With r2SCAN molecular dynamics, we obtain for the recoil ejection of H from the surface of (110) face of silicon with every top atom singly terminated by hydrogen and a subsequent HF loading of 3.2 nm⁻² (H recoil perpendicular to and away from the surface, site 0.03 Å below the outermost atom, 1 H–Si surface bond, cell area 1.25 nm², 0 K) (remark: not checked against measurements) an estimated outward translational energy of the desorbed H atom after a recoil of 4.369 eV of 0.14 eV and an estimated outward translational energy of the desorbed H atom after a recoil of 5.711 eV of 1.61 eV.